{"compound": "BaAgSb", "space_group": "P63/mmc, hexagonal", "system": "Ag-site Ni, 1 out of 8", "method": "r2SCAN meta-GGA", "a [Å]": 4.801, "c lattice constant [Å]": 9.453, "mean distance between the dopant and its 3 nearest neighbours [Å]": 2.620, "change in average atomic volume [%]": -1.211}
{"compound": "Pt4Ag", "space_group": "C2/m, monoclinic", "method": "EAM (force field)", "elastic stiffness coefficient c44 [GPa]": 43.86, "Poisson's ratio (Voigt–Reuss–Hill average)": 0.381, "polycrystalline longitudinal sound velocity [km s⁻¹]": 3.846, "speed of sound (shear waves, polycrystal) [km s⁻¹]": 1.687, "elastic-constant Debye temperature T_D [K]": 228.8}
{"compound": "Cd5Zn2Se7", "space_group": "Cm", "system": "As substituting for Se (site 1 of 7), 1 in 21", "method": "N12", "remark": "doubtful: it includes the strain energy of another functional's geometry", "energy of substitution [eV]": 1.97}
{"compound": "YFe2Ga2C", "space_group": "P4/mmm, tetragonal", "system": "Y-site Zr, 1 out of 4", "method": "PBEsol+DMFT", "largest long-lived d-shell local moment in the paramagnetic state [Bohr magnetons]": 0.471, "largest instantaneous d-shell magnetic moment [Bohr magnetons]": 1.792}
{"compound": "WCo3Al2", "space_group": "P4/mmm, tetragonal", "system": "(101) facet, 7.9 Å thick", "method": "HSE06 hybrid DFT", "DOS near E_F (about ±0.2 eV) [states/eV per atom]": 0.264}
{"compound": "Ir2Co", "space_group": "C2/m, monoclinic", "method": "BLYP", "DOS near E_F (about ±0.2 eV) [states/eV per atom]": 1.210, "electron spin polarization in an energy window around E_F [%]": -1.52, "max. atomic spin moment m_s [Bohr magnetons]": 1.484}
{"compound": "ZrGeO4", "space_group": "P21/c", "system": "(010) surface, 9.3 Å film", "method": "DFT (PBEsol)", "ionization potential (IP) [eV]": 7.62}
{"compound": "CaGeSeO6", "space_group": "P312, trigonal", "system": "(11-20) facet, 7.3 Å thick", "method": "DFT (PBEsol)", "electron affinity χ [eV]": 5.15}
{"compound": "CaNiO3", "space_group": "I4/mcm, tetragonal", "method": "vdW-DF2", "total magnetic moment per atom [Bohr magnetons per atom]": 0.00}
{"compound": "Y3AsS2", "space_group": "P-3m1", "system": "(11-20) surface, 9.8 Å film", "method": "DFT (PBEsol)", "DOS near E_F (about ±0.2 eV) [states/eV per atom]": 0.521}
{"compound": "ScZn2Ga", "space_group": "P4/mmm", "method": "DFT-LDA", "remark": "doubtful: it includes the strain energy of another functional's geometry", "enthalpy of formation [eV/atom]": -0.41}
{"compound": "ThPb3", "system": "(111) surface slab, thickness of about 11 Å, with substitution of the outermost Pb by In", "method": "DFT (PBEsol)", "DOS near E_F (about ±0.2 eV) [states/eV per atom]": 0.750}
{"compound": "Ga2Al2P3Sb", "space_group": "Amm2", "system": "neutral P vacancy (site 2 of 2), 32-atom cell", "method": "r2SCANh", "remark": "doubtful", "net μ_spin per cell [Bohr magnetons]": 0.250, "max. atomic spin moment m_s [Bohr magnetons]": 0.035}
{"compound": "scheelite-type LuVO4", "space_group": "I41/a", "system": "Dy substituting for Lu, 1 in 4", "method": "SCAN+rVV10", "net μ_spin per cell [Bohr magnetons]": 5, "max. atomic spin moment m_s [Bohr magnetons]": 4.913}
{"compound": "Zr2WGe2", "space_group": "P4/mbm, tetragonal", "method": "r2SCAN meta-GGA", "a [Å]": 6.816, "c lattice constant [Å]": 3.824}
{"compound": "MgLa2InN", "space_group": "P4/mmm, tetragonal", "system": "Mg-site Cd, 1 out of 6", "method": "DFT (PBEsol)", "energy of substitution [eV]": 0.59}